When Zn3MgSe4 (I-42m, #121) is calculated with G0W0 from r2SCAN, the theoretical band gap by G0W0 to which the spectrum is moved is 3.20 eV and the theoretical band gap by G0W0 is 3.20 eV.
We ran G0W0 from r2SCAN on Si2BP (I-42d, #122) and found that its theoretical band gap by G0W0 to which the spectrum is moved is 1.07 eV and its theoretical band gap by G0W0 is 1.07 eV.